First-principles data

rev-vdW-DF2 run on bare rutile SnO2(110), ordered monolayer of the sulfonic acid C8H18O3S (R-SO3H → RSO3* + H*, R = octyl, H* on a surface anion), 3.11 molecules per nm², 2 per cell (remark: this kind of calculation missed its lab check; sensitive to the slab's thickness; such changes were mostly too negative) finished: ΔWF upon coating (vacuum-level offset, band bending not included) = -1.28 eV
rev-vdW-DF2 run on uncoated TiC(100) substrate, ordered monolayer of the phosphonic acid C4H11O3P (R-PO(OH)2 → RPO3H* + ½ H2, R = butyl), grafting density 3.06 molecules/nm², 2 per simulation cell (remark: this kind of calculation missed its lab check; such changes were mostly too negative) finished: work function change upon coating = -0.14 eV
r²SCAN+rVV10 on rev-vdW-DF2 geometries run on bare Ni(111), ordered monolayer of the alcohol C4H10O (R-OH → RO* + ½ H2, R = butyl), 4.81 molecules per nm², 1 per cell (remark: this kind of calculation missed its lab check; such changes were mostly too negative) finished: work function change upon coating = -1.92 eV
r²SCAN+rVV10 on rev-vdW-DF2 geometries run on clean Pt(111) single-crystal surface, ordered monolayer of the alcohol C12H26O (R-OH → RO* + ½ H2, R = dodecyl), grafting density 5 molecules/nm², 1 per simulation cell (remark: this kind of calculation missed its lab check; such changes were mostly too negative) finished: work function change upon coating = -1.25 eV
rev-vdW-DF2 run on bare rutile GeO2(110), ordered monolayer of the phosphonic acid C10H6F17O3P (R-PO(OH)2 → RPO3H* + H*, R = 1H,1H,2H,2H-perfluorodecyl, H* on a surface anion), 2.24 molecules per nm², 2 per cell (remark: this kind of calculation missed its lab check; sensitive to the slab's thickness; such changes were mostly too negative; protons moved, so the layer isn't quite the equation's product) finished: ΔWF upon coating (vacuum-level offset, band bending not included) = -0.86 eV
rev-vdW-DF2 run on bare tetragonal SrTiO3(001), TiO2-ended, ordered monolayer of the phosphonic acid C8H19O3P (R-PO(OH)2 → RPO3H* + H*, R = octyl, H* on a surface anion), grafting density 4.95 molecules/nm², 3 per simulation cell (remark: this kind of calculation missed its lab check; such changes were mostly too negative; a proton has passed between the heads, so the equation gives their average form) finished: ΔWF upon coating (vacuum-level offset, band bending not included) = -0.75 eV
optB88-vdW on rev-vdW-DF2 geometries run on clean Ru(0001) single-crystal surface, ordered monolayer of the phosphonic acid C18H39O3P (R-PO(OH)2 → RPO3* + H2, R = octadecyl), grafting density 4.54 molecules/nm², 2 per simulation cell (remark: this kind of calculation missed its lab check; such changes were mostly too negative; noisy by about 0.05 eV) finished: work function change upon coating = -1.15 eV
BEEF-vdW on rev-vdW-DF2 geometries run on uncoated RuAl(110) substrate, ordered monolayer of the carboxylic acid C13H10O2 (R-COOH → RCOO* + ½ H2, R = biphenyl-4-yl), grafting density 3.99 molecules/nm², 2 per simulation cell (remark: this kind of calculation missed its lab check; r2SCAN+rVV10's magnetism here may be an artefact; such changes were mostly too negative) finished: work function change upon coating = -1.23 eV
r²SCAN+rVV10 on rev-vdW-DF2 geometries run on clean rutile TiO2(110) slab, ordered monolayer of the carboxylic acid C7H5F9O2 (R-COOH → RCOO* + H*, R = 1H,1H,2H,2H-perfluorohexyl, H* on a surface anion), grafting density 2.09 molecules/nm², 2 per simulation cell (remark: this kind of calculation missed its lab check; sensitive to the slab's thickness; such changes were mostly too negative) finished: ΔWF upon coating (vacuum-level offset, band bending not included) = -0.88 eV
r²SCAN+rVV10 on rev-vdW-DF2 geometries run on bare Ta(110), ordered monolayer of the amine C18H39N (R-NH2 → RNH2*, R = octadecyl), 5.21 molecules per nm², 2 per cell (remark: this kind of calculation missed its lab check; such changes were mostly too negative) finished: work function change upon coating = -3.25 eV
BEEF-vdW on rev-vdW-DF2 geometries run on uncoated hexagonal La2O3 (0001), ordered monolayer of the alcohol C10H5F17O (R-OH → RO* + H*, R = 1H,1H,2H,2H-perfluorodecyl, H* on a surface anion), grafting density 2.99 molecules/nm², 2 per simulation cell (remark: this kind of calculation missed its lab check; such changes were mostly too negative; includes a rearrangement of the surface) finished: ΔWF upon coating (vacuum-level offset, band bending not included) = -0.38 eV
r²SCAN+rVV10 on rev-vdW-DF2 geometries run on clean Cu(110) single-crystal surface, ordered monolayer of the carboxylic acid C11H5F17O2 (R-COOH → RCOO* + ½ H2, R = 1H,1H,2H,2H-perfluorodecyl), grafting density 3.72 molecules/nm², 2 per simulation cell (remark: this kind of calculation missed its lab check; such changes were mostly too negative; a thicker slab binds a little more weakly) finished: work function change upon coating = 1.41 eV
rev-vdW-DF2 run on adsorbate-free monoclinic ZrO2(001) surface, ordered monolayer of the carboxylic acid C11H5F17O2 (R-COOH → RCOO* + H*, R = 1H,1H,2H,2H-perfluorodecyl, H* on a surface anion), grafting density 2.48 molecules/nm², 2 per simulation cell (remark: this kind of calculation missed its lab check; such changes were mostly too negative; the surface may rebuild to a lower form; includes a rearrangement of the surface) finished: ΔWF upon coating (vacuum-level offset, band bending not included) = -0.40 eV
optB88-vdW on rev-vdW-DF2 geometries run on clean Ir(111) single-crystal surface, ordered monolayer of the phosphonic acid C10H6F17O3P (R-PO(OH)2 → RPO3H* + ½ H2, R = 1H,1H,2H,2H-perfluorodecyl), grafting density 2.62 molecules/nm², 1 per simulation cell (remark: this kind of calculation missed its lab check; such changes were mostly too negative; noisy by about 0.05 eV) finished: work function change upon coating = -1.32 eV
optB88-vdW on rev-vdW-DF2 geometries run on adsorbate-free monoclinic HfO2(001) surface, ordered monolayer of the thiol C11H22S (R-SH → RS* + H*, R = undec-10-enyl, H* on a surface anion), grafting density 3.79 molecules/nm², 1 per simulation cell (remark: this kind of calculation missed its lab check; such changes were mostly too negative; the surface may rebuild to a lower form) finished: ΔWF upon coating (vacuum-level offset, band bending not included) = -0.22 eV
optB88-vdW on rev-vdW-DF2 geometries run on clean β-Ga2O3(010), ordered monolayer of the alcohol C12H26O (R-OH → RO* + H*, R = dodecyl, H* on a surface anion), grafting density 4.37 molecules/nm², 3 per simulation cell (remark: this kind of calculation missed its lab check; such changes were mostly too negative) finished: ΔWF upon coating (vacuum-level offset, band bending not included) = -1.81 eV